Computed values

Mo₆S₈Zr (space group No. 1) by an independent-particle absorption spectrum (r2SCAN, shifted to HSE06's gap) → zero-frequency birefringence at the independent-particle level 0.258, polarization-dependent absorption edge shift 0.02 eV, index of refraction n(λ → ∞) at the independent-particle level 4.09, high-frequency dielectric constant ε_∞ in the independent-particle approximation 16.76, photovoltaic efficiency limit for an absorber thickness of 100 nm 26.1 %, calculated offset of the absorption edge above E_g 0.16 eV
Cu₄HfMg₂O₈Ti (space group No. 5) by r2SCAN with independent particles and HSE06's gap, at long wavelengths → zero-frequency birefringence at the independent-particle level 0.126, index of refraction n(λ → ∞) at the independent-particle level 2.24
O₄TiV₂ (space group No. 62) by r2SCAN+U with independent particles and r2SCAN+U's gap, at long wavelengths → zero-frequency birefringence at the independent-particle level 0.234, index of refraction n(λ → ∞) at the independent-particle level 2.48
LiGa2AlTe3 (space group P2/c) by r2SCAN+rVV10 with independent particles and HSE06's gap, at long wavelengths → zero-frequency birefringence at the independent-particle level 0.177, index of refraction n(λ → ∞) at the independent-particle level 2.93
Cd₃Mg₂Se₅ (space group No. 119) by r2SCAN with independent particles and G0W0's gap, at long wavelengths → zero-frequency birefringence at the independent-particle level 0.002, index of refraction n(λ → ∞) at the independent-particle level 2.24
Fe₂O₃ (space group No. 33) by r2SCAN+U with independent particles and r2SCAN+U's gap, at long wavelengths → zero-frequency birefringence at the independent-particle level 0.042, index of refraction n(λ → ∞) at the independent-particle level 2.43 [lab value: Fe2O3 (haematite, R-3c): size of the birefringence = 0.28 (at 589 nm); Fe2O3 (hematite, R-3c): refractive index = 3.22 (at 589 nm)]
AuBa₂O₃ (space group No. 12) by r2SCAN with independent particles and HSE06's gap, at long wavelengths → zero-frequency birefringence at the independent-particle level 0.430, index of refraction n(λ → ∞) at the independent-particle level 2.29
perovskite MnO₃Sn (space group No. 62) by r2SCAN+U with independent particles and r2SCAN+U's gap, at long wavelengths → zero-frequency birefringence at the independent-particle level 0.009, index of refraction n(λ → ∞) at the independent-particle level 2.09
MoNbO₄ (space group No. 109) by r2SCAN+U with independent particles and r2SCAN+U's gap, at long wavelengths → zero-frequency birefringence at the independent-particle level 0.117, index of refraction n(λ → ∞) at the independent-particle level 2.59
AlCr₁₂O₄₈Rh₇ (space group No. 146) by r2SCAN+U with independent particles and r2SCAN+U's gap, at long wavelengths → zero-frequency birefringence at the independent-particle level 0.002, index of refraction n(λ → ∞) at the independent-particle level 2.95
PtS₈W₂Zn (space group No. 132) by r2SCAN with independent particles and HSE06's gap, at long wavelengths → zero-frequency birefringence at the independent-particle level 0.379, index of refraction n(λ → ∞) at the independent-particle level 2.51
InTe (space group No. 160) by r2SCAN+rVV10 with independent particles and HSE06's gap, at long wavelengths → zero-frequency birefringence at the independent-particle level 0.129, index of refraction n(λ → ∞) at the independent-particle level 2.99
GeSb12O20 (space group I23) by r2SCAN with independent particles and HSE06's gap, at long wavelengths → zero-frequency birefringence at the independent-particle level 0.000, index of refraction n(λ → ∞) at the independent-particle level 2.31
B3 AlSb by r2SCAN with independent particles and G0W0's gap, at long wavelengths → zero-frequency birefringence at the independent-particle level 0.000, index of refraction n(λ → ∞) at the independent-particle level 3.09 [lab value: refractive index = 3.4 (zincblende, 300 K)]
Ga₆GeSe₉Sn₂ (space group No. 157) by r2SCAN+rVV10 with independent particles and HSE06's gap, at long wavelengths → zero-frequency birefringence at the independent-particle level 0.096, index of refraction n(λ → ∞) at the independent-particle level 2.77
monoclinic CuO (space group No. 15) by r2SCAN+U with independent particles and r2SCAN+U's gap, at long wavelengths → zero-frequency birefringence at the independent-particle level 0.395, index of refraction n(λ → ∞) at the independent-particle level 2.56 [lab value: size of the birefringence = 0.54 (tenorite, single crystal), refractive index = 2.63 (tenorite, at 589 nm, single value given for biaxial crystal)]
Ba₁₆GeO₁₇ (space group No. 1) by r2SCAN+rVV10 with independent particles and HSE06's gap, at long wavelengths → zero-frequency birefringence at the independent-particle level 0.003, index of refraction n(λ → ∞) at the independent-particle level 1.98
TiO2 (space group Pbcn) by r2SCAN with independent particles and HSE06's gap, at long wavelengths → zero-frequency birefringence at the independent-particle level 0.094, index of refraction n(λ → ∞) at the independent-particle level 2.43 [lab value: TiO2 (anatase, I41/amd): refractive index = 2.554 (at 589 nm); TiO2 (rutile, P42/mnm): size of the birefringence = 0.287 (mean value)]
Li₈Nb₇O₂₄Ta (space group No. 146) by r2SCAN with independent particles and HSE06's gap, at long wavelengths → zero-frequency birefringence at the independent-particle level 0.089, index of refraction n(λ → ∞) at the independent-particle level 2.14
P₄Se₂Si (space group No. 2) by r2SCAN with independent particles and HSE06's gap, at long wavelengths → zero-frequency birefringence at the independent-particle level 0.535, index of refraction n(λ → ∞) at the independent-particle level 2.79
Ba2CuO3 (space group P42/mmc) by r2SCAN+U with independent particles and r2SCAN+U's gap, at long wavelengths → zero-frequency birefringence at the independent-particle level 0.116, index of refraction n(λ → ∞) at the independent-particle level 2.37
CuO₃Sm (space group No. 167) by r2SCAN+U with independent particles and r2SCAN+U's gap, at long wavelengths → zero-frequency birefringence at the independent-particle level 0.148, index of refraction n(λ → ∞) at the independent-particle level 3.49
Ga₄Ge₃Se₄Si (space group No. 166) by r2SCAN+D4 with independent particles and HSE06's gap, at long wavelengths → zero-frequency birefringence at the independent-particle level 0.040, index of refraction n(λ → ∞) at the independent-particle level 2.96
Rb₂Te₂ (space group No. 55) by r2SCAN+rVV10 with independent particles and HSE06's gap, at long wavelengths → zero-frequency birefringence at the independent-particle level 0.516, index of refraction n(λ → ∞) at the independent-particle level 2.29
F₄₂Si₁₃ (space group No. 6) by r2SCAN with independent particles and HSE06's gap, at long wavelengths → zero-frequency birefringence at the independent-particle level 0.134, index of refraction n(λ → ∞) at the independent-particle level 1.34
AsBr₄I₃Mg₂ (space group No. 147) by r2SCAN with independent particles and HSE06's gap, at long wavelengths → zero-frequency birefringence at the independent-particle level 0.137, index of refraction n(λ → ∞) at the independent-particle level 1.94
BaS₇Tl₄ (space group No. 31) by an independent-particle absorption spectrum (r2SCAN+rVV10, shifted to HSE06's gap) → zero-frequency birefringence at the independent-particle level 0.443, polarization-dependent absorption edge shift 0.47 eV, index of refraction n(λ → ∞) at the independent-particle level 2.77, high-frequency dielectric constant ε_∞ in the independent-particle approximation 7.67, photovoltaic efficiency limit for an absorber thickness of 50 nm 15.0 %, calculated offset of the absorption edge above E_g 0.14 eV
Mg2Zn3O8H8Br4Cl2 (space group P-1) by r2SCAN+rVV10 with independent particles and HSE06's gap, at long wavelengths → zero-frequency birefringence at the independent-particle level 0.826, index of refraction n(λ → ∞) at the independent-particle level 1.95
O₄SiTa (space group No. 12) by r2SCAN with independent particles and G0W0's gap, at long wavelengths → zero-frequency birefringence at the independent-particle level 0.751, index of refraction n(λ → ∞) at the independent-particle level 2.32
CuO₃Ra₂ (space group No. 71) by r2SCAN+U with independent particles and r2SCAN+U's gap, at long wavelengths → zero-frequency birefringence at the independent-particle level 0.841, index of refraction n(λ → ∞) at the independent-particle level 2.47
O₃TiV (space group No. 33) by r2SCAN+U with independent particles and r2SCAN+U's gap, at long wavelengths → zero-frequency birefringence at the independent-particle level 0.165, index of refraction n(λ → ∞) at the independent-particle level 2.81
Hg₂Mo₂O₇ (space group No. 2) by r2SCAN with independent particles and HSE06's gap, at long wavelengths → zero-frequency birefringence at the independent-particle level 0.386, index of refraction n(λ → ∞) at the independent-particle level 2.38